α-trisilicon tetranitride, S(N) center (site 4 of 4), 1 in every 16 substituted
functional: PBE+D3(BJ)
remark: doubtful: it includes the strain energy of another functional's geometry
substitutional energy: 4.52 eV

ordered Cd0.75Hg0.25Te (space group R3m), As(Te) center (site 1 of 4), 1 in every 16 substituted
functional: PBE+D3(BJ)
remark: doubtful: it includes the strain energy of another functional's geometry
substitutional energy: 1.55 eV

alpha-Li3BN2, boron-site zinc, 1 out of 4
functional: PET-OMat-S (machine-learned potential)
substitutional energy: 4.91 eV

Ru3RhAl4 (space group Im-3m), Cu substituting for Rh, 1 in 4
functional: DFT-LDA
substitutional energy: 1.30 eV

CuAu-type CGSe, Si(Ga) center, 1 in every 8 substituted
functional: r²SCAN
substitutional energy: 2.00 eV

CuGaSSe (space group I212121), Zn(Ga) center, 1 in every 8 substituted
functional: PET-OMat-S (machine-learned potential)
substitutional energy: -0.02 eV

CuSnO2 (space group P4mm), Sb(Cu) center, 1 in every 8 substituted
functional: optB88-vdW
remark: doubtful: it includes the strain energy of another functional's geometry
substitutional energy: -1.59 eV

Ba5Sn3 (space group Fmmm), As substituting for Sn (8-fold site), 1 in 12
functional: GGA-PBE
remark: doubtful: it includes the strain energy of another functional's geometry
substitutional energy: -0.68 eV

yttrium orthoniobate (space group P21), Sr(Y) center, 1 in every 4 substituted
functional: GGA-PBEsol
substitutional energy: 4.39 eV

Si2CGe (space group P3m1), B(C) center (site 3 of 4), 1 in every 12 substituted
functional: r²SCAN
substitutional energy: -1.06 eV

ordered Ge1.5Si1.5N4 (space group R-3m), C(N) center (next to 3 Ge and 1 Si), 1 in every 16 substituted
functional: GGA-PBE
substitutional energy: 3.11 eV

LiGaS2 (space group I-42d), Cl substituting for S, 1 in 16
functional: MACE-MPA-0 (machine-learned potential)
substitutional energy: -0.22 eV

La2FeCoSi2 (space group P-4m2), Pt(Co) center, 1 in every 4 substituted
functional: GGA-PBE
substitutional energy: -0.93 eV

GST-124 (space group R-3m), Ga(Ge) center, 1 in every 4 substituted
functional: rev-vdW-DF2
remark: doubtful: it includes the strain energy of another functional's geometry
substitutional energy: -0.42 eV

cubic lanthanum(III) oxide, Sc(La) center (site 2 of 2), 1 in every 16 substituted
functional: GGA-PBEsol
substitutional energy: 0.39 eV

caesium lithium molybdate (space group F-43m), Co(Li) center, 1 in every 4 substituted
functional: r2SCAN+rVV10
substitutional energy: 4.23 eV

GeSi9C2 (space group Pm), P substituting for Si (site 3 of 9), 1 in 18
functional: GGA-PBEsol
substitutional energy: 0.85 eV

ordered Sn0.5Ge0.5 (space group Cm), P(Ge) center (site 1 of 5), 1 in every 15 substituted
functional: MACE-MPA-0 (machine-learned potential)
substitutional energy: 0.29 eV

TaNbCN (space group Pmm2), W(Nb) center, 1 in every 8 substituted
functional: r²SCAN
remark: doubtful: it includes the strain energy of another functional's geometry
substitutional energy: 0.78 eV

MoTe4Br (space group P-1), Sb substituting for Te (site 1 of 4), 1 in 16
functional: r²SCAN
remark: doubtful: it includes the strain energy of another functional's geometry
substitutional energy: 0.88 eV

ZnCo2S4 (space group I41/amd), Li substituting for Zn, 1 in 4
functional: MACE-MPA-0 (machine-learned potential)
substitutional energy: -0.55 eV

TiMo3N4 (space group P-6m2), Mn(Mo) center (site 2 of 2), 1 in every 12 substituted
functional: GGA-PBEsol
substitutional energy: 0.83 eV

TaMoS2Se2 (space group P-6m2), P(S) center, 1 in every 8 substituted
functional: vdW-DF-cx
remark: doubtful: it includes the strain energy of another functional's geometry
substitutional energy: 2.28 eV

Sr2Pd2In (space group P-1), Sn substituting for In, 1 in 6
functional: r²SCAN
substitutional energy: -0.32 eV